- one adsorbed Ru atom on a (110)-oriented Cu substrate compressed by 3% along both in-plane directions: DFT (PBEsol) (remark: not checked against measurements; the adatom is metastable, as it's lower once it enters or rearranges the surface) hopping diffusion barrier in the second easiest direction 2.266 eV, barrier for exchange with a surface atom 0.181 eV